Computed values

[GGA-PBE] Ga₂PAs [P-4m2], applied [110]–[001] shear of +0.75% (remark: doubtful): average high-frequency dielectric constant = 12.81, orientationally averaged refractive index in the long-wavelength limit = 3.579
[rVV10+U] BaSrZrPbO6 [Pmmm]: me* = 0.30 m_e
[GGA-PBE] MgSnZnO₃ [P3m1]: me* = 0.33 m_e
[PBE+D3(BJ)] WSTe [R3m], +1% biaxial strain parallel to (0001), zero out-of-plane strain: strain energy per atom = 2.773 meV/atom, average in-plane stress (σxx + σyy)/2 (tensile > 0) = 2.211 GPa
[r²SCAN] Lu₄CoSn₈ [Pmm2]: average volume per atom = 23.9 A^3/atom
[GW (G0W0 from PBE)] gallium nitride (GaN) [P-6m2]: computed minimum vertical band gap = 2.536 eV [experiment: GaN (P63mc): band gap = 3.4 eV (bulk)]
[GGA-PBEsol] RuCoNiAl₆ [P3m1]: mean density of states in a window of roughly ±0.2 eV centred on EF = 0.521 states/eV per atom
[GGA-PBEsol] CuIn₃ [C2/m]: mean density of states in a window of roughly ±0.2 eV centred on EF = 0.372 states/eV per atom, average Fermi velocity = 10.48 10⁵ m/s
[HSE06@PBE] MgGeO₂ [P4/nmm]: computed minimum vertical band gap = 3.162 eV
[r²SCAN] InGaPSb [R3m]: average volume per atom = 27.2 A^3/atom
[RPBE] Cs₄AgInH₈ [Cmmm]: computed band gap = 0.00 eV
[r²SCAN] Cu₄Ag₂GaSn [Amm2], under biaxial strain of +2% in the (010) plane: lattice parameter a = 4.369 Å, unit-cell parameter b = 6.003 Å, cell length c = 9.055 Å, density = 9.206 g/cm³, average nearest-neighbor distance ⟨dNN⟩ = 2.606 Å, shortest center-to-vertex distance in the Ag coordination polyhedron = 2.599 Å